Computed values

Q: What does rev-vdW-DF2 give for Ti$_2$NbP (Cmcm)?
A: The density of states within about 0.4 eV of the Fermi level is 0.736 states/eV per atom.

Task: estimate the DFT-PBEsol result for NiAs-type SnCu (P63/mmc).
Answer: density of states within about 0.4 eV of the Fermi level 0.298 states/eV per atom